DFT results

Compound  Symmetry  Functional  Result
Zr₂SiSb₃  P-4m2, tetragonal  r²SCAN  ρλ along the worst axis 93.1 ×10⁻¹⁶ Ω m²
MnPdSb₄  P2/m, monoclinic  r²SCAN  DOS(EF) (with SOC) 0.35 per eV per atom
Rh₆IrCu  P4/mmm, tetragonal  r²SCAN  Rh 4d orbital occupancy per atom 8.2; occupied Rh 4d band center relative to the Fermi level -3.01 eV; Ir 5d orbital occupancy per atom 7.7; occupied Ir 5d band center relative to the Fermi level -3.85 eV; Cu 3d orbital occupancy per atom 9.7; occupied Cu 3d band center relative to the Fermi level -2.70 eV
K₃CrW₂O₉  P-3m1, trigonal  r²SCAN+U  electron band mass 1.30 m_e
Zr₅Rh₄Pd  P4/mmm, tetragonal  r²SCAN  unscreened plasma frequency 5.62 eV; Fermi-surface rms average of vF 5.12 ×10⁵ m/s; interconnect figure of merit ρλ 8.26 ×10⁻¹⁶ Ω m²; minimum unscreened plasma frequency 3.79 eV; max. plasma freq. 6.34 eV; ρ × λ (best axis) 6.57 ×10⁻¹⁶ Ω m²
C₆H₈N₁₀S₂Zn  P-1, triclinic  r²SCAN+rVV10 shifted to the HSE06 gap  refractive index n at 34° from [100] (λ = 589 nm) 1.70; principal refractive index at 589 nm (23° from b) 1.96; principal refractive index at 589 nm (axis inclined 25° to c) 2.00
Sr2Eu2SnF10  I4/mmm  r²SCAN  Js 0.66 T; P(EF) 87 %
CuZnAl₂  R-3m, rhombohedral  r²SCAN  CIE L* 90; a* value 2; b* value 2; C* value in CIELAB color space 3
BaMgAlSn₂  I-4m2, tetragonal  r²SCAN  DOS(EF) (with SOC) 0.42 per eV per atom
Ba₃Sb₂O₇  I4/mmm, tetragonal  r²SCAN  absorption cross section per unit volume of a small sphere in water from 400 to 700 nm 1.1 μm²/μm³; absorption cross section per unit volume of a small sphere in water from 700 to 1350 nm 33 μm²/μm³
RbTlF₂  Pmc2₁, orthorhombic  r²SCAN  ΔE(VB1–VB2) 0.23 eV
Zn₂In₂F₇  C2/m, monoclinic  r²SCAN  CIE L* 35; a* value 3; b* value -11; C* value in CIELAB color space 11